First-principles data

| crystal | case | theory | remark | Zn 2p3/2 core ionization energy (relative to the vacuum level of the surface with no adsorbate, calibrated using one experimental peak) [eV] |
|---|---|---|---|---|
| bare wurtzite ZnO(10-10) | surface Zn atom (bonded to 3 O, and to C of the adsorbate; 0.2 Å above the adsorbate-free surface's top heavy atom) beside the adsorbed product of the step AlMe3 → AlMe2* + Me*, coverage 0.75 per nm² | HSE06 ΔSCF on r2SCAN+rVV10 geometries | its lab check passed, but had no case like this; its calibration, in a metal, may not carry over; the product may have lower forms | 1025.96 |